Calculated properties

OH-terminated amorphous SiO2 (4.1 OH nm⁻²), reaction Ru(PhEt)(Et-chd) → Ru(PhEt)* + Et-chd (Ru(PhEt)(Et-chd) = (1-ethyl-1,4-cyclohexadiene)(ethylbenzene)ruthenium) at a full inhibitor layer of (dimethylamino)trimethylsilane (bound by SiMe3(NMe2) + H* → SiC3H9* + C2H7N; 2.8 per nm²), less one molecule per cell,, in-plane cell area 1.45 nm² by HSE06-D3(BJ)//r2SCAN+rVV10 (remark: not checked against measurements; from a constrained structure, not a true saddle; one patch of a glass that a learned potential made; the constraint may raise the top; the slab has a lower form; the true top may be higher) -> transition-state energy relative to the separated reactants 1.92 eV, activation barrier from the adsorbed state 2.86 eV, shift of the transition-state energy by the inhibitor, inhibited less uninhibited surface, each at its best site 1.56 eV
hexagonal La2O3(0001) surface with a hydroxyl density of 10.0 OH/nm², reaction [C4H9S]* + Ru(EtCp)2 → EtCp* + [C4H9S]Ru(EtCp) (Ru(EtCp)2 = bis(ethylcyclopentadienyl)ruthenium) at a full inhibitor layer of butanethiol (bound by BuSH + OH* → C4H9S* + H2O; 5.8 per nm²), less one molecule per cell,, in-plane cell area 1.20 nm² by rev-vdW-DF2//r2SCAN+rVV10 (remark: not checked against measurements; from a constrained structure, not a true saddle; other bonds change too; the slab has a lower form; the surface has many forms, and lower ones may exist) -> transition-state energy relative to the separated reactants 5.89 eV, activation barrier from the adsorbed state 6.62 eV
clean (100) surface of TiN, reaction [C6H6N]* + Cu(dmap)2 → dmap* + [C6H6N]Cu(dmap) (Cu(dmap)2 = bis(1-dimethylamino-2-propoxo)copper) at a full inhibitor layer of aniline (bound by aniline → C6H6N* + ½ H2; 4.5 per nm²), in-plane cell area 1.78 nm² by r2SCAN+rVV10 (remark: not checked against measurements; from a constrained structure, not a true saddle; its electronic state is in doubt) -> transition-state energy relative to the separated reactants 4.53 eV, activation barrier from the adsorbed state 5.29 eV
pristine W(110), reaction [C8H17S]* + HfCl4 → Cl* + [C8H17S]HfCl3* at a full inhibitor layer of 1-octanethiol (bound by OctSH → C8H17S* + ½ H2; 6.1 per nm²), less one molecule per cell,, in-plane cell area 1.48 nm² by optB88-vdW//r2SCAN+rVV10 (remark: not checked against measurements; the top may be a constrained point on the way into the layer) -> transition-state energy relative to the separated reactants 0.89 eV
OH-terminated amorphous Al2O3 (7.2 OH nm⁻²), reaction O-[C6H12BO2]* + MoO2Cl2 → O-MoOCl2(O[C6H12BO2])* at a full inhibitor layer of pinacolborane (bound by HBpin + H* → BC6H12O2* + H2; 2.7 per nm²), less one molecule per cell,, in-plane cell area 1.11 nm² by rev-vdW-DF2//r2SCAN+rVV10 (remark: not checked against measurements; one patch of a glass that a learned potential made; the slab has a lower form) -> transition-state energy relative to the separated reactants 0.79 eV, activation barrier from the adsorbed state 1.95 eV, reaction energy from the separated reactants to the adsorbed products -0.12 eV
bare Ru(0001), reaction HfCp(NMe2)3 → C11H22HfN3* + H* (by C-H scission; HfCp(NMe2)3 = (cyclopentadienyl)tris(dimethylamido)hafnium) at a full inhibitor layer of octylphosphonic acid (bound by OctPO3H2 → PC8H18O3* + ½ H2; 5.7 per nm²), less one molecule per cell,, 1.57 nm² cell by r2SCAN+rVV10 (remark: not checked against measurements; from a constrained structure, not a true saddle; the inhibitors move aside, over an unknown barrier; the reference layer relaxed to a lower form) -> transition-state energy relative to the separated reactants 6.05 eV, activation barrier from the adsorbed state 6.80 eV, shift of the transition-state energy by the inhibitor, inhibited less uninhibited surface, each at its best site 9.11 eV
OH-terminated amorphous HfO2 (6.7 OH nm⁻²), reaction [C6H6N]* + Hf(NO3)4 → NO3* + [C6H6N]Hf(NO3)3 at a full inhibitor layer of aniline (bound by aniline + OH* → C6H6N* + H2O; 4.2 per nm²), less one molecule per cell,, in-plane cell area 1.19 nm² by optB88-vdW//r2SCAN+rVV10 (remark: not checked against measurements; from a constrained structure, not a true saddle; one patch of a glass that a learned potential made) -> transition-state energy relative to the separated reactants -0.12 eV, activation barrier from the adsorbed state 0.87 eV
pristine Mo(110), reaction InCp → C5H4In* + H* (by C-H scission; InCp = (cyclopentadienyl)indium) at a full inhibitor layer of butanethiol (bound by BuSH → C4H9S* + ½ H2; 5.9 per nm²), less one molecule per cell,, in-plane cell area 1.54 nm² by r2SCAN+rVV10 (remark: not checked against measurements; from a constrained structure, not a true saddle; the top may be a constrained point on the way into the layer) -> transition-state energy relative to the separated reactants 0.22 eV, shift of the transition-state energy by the inhibitor, inhibited less uninhibited surface, each at its best site 2.60 eV
amorphous Si3N4 with 4.3 NH2 and 4.3 NH per nm², carrying the product of N-H* + MoO2(acac)2 → N-MoO2(acac)* + Hacac, reaction MoO2(acac)* + H2 → MoHO2* + Hacac, in-plane cell area 2.33 nm² by ωB97M-V//r2SCAN+rVV10 with a CCSD(T) cluster correction (remark: not checked against measurements; its edge-sharing tetrahedra may be unusually reactive; one patch of a glass that a learned potential made; the precursor's own reaction is doubtful; the reference surface relaxed to a lower form; the slab has a lower form) -> transition-state energy relative to the separated reactants 1.55 eV, reaction energy from the separated reactants to the adsorbed products 1.04 eV
pristine Cu(111), reaction [C4H9S]* + Ru(EtCp)(dmpd) → dmpd* + [C4H9S]Ru(EtCp) (Ru(EtCp)(dmpd) = (2,4-dimethylpentadienyl)(ethylcyclopentadienyl)ruthenium) at a full inhibitor layer of butanethiol (bound by BuSH → C4H9S* + ½ H2; 6.1 per nm²), less one molecule per cell,, in-plane cell area 1.48 nm² by r2SCAN+rVV10 (remark: not checked against measurements; an inhibitor lifts off the surface, over an unknown barrier; from a constrained structure, not a true saddle; its electronic state is in doubt) -> transition-state energy relative to the separated reactants 4.51 eV, activation barrier from the adsorbed state 5.14 eV
wurtzite CoO(0001) with 5.7 bridging OH per nm² (a model of cobalt's native oxide), reaction O-H* + Mo(C6H6)2 → O-Mo(C6H6)(C6H6·H)*, 1.40 nm² cell by r2SCAN+rVV10 (remark: this method missed its lab check on barriers; a lower path may exist; a structure isn't fully relaxed) -> transition-state energy relative to the separated reactants 0.82 eV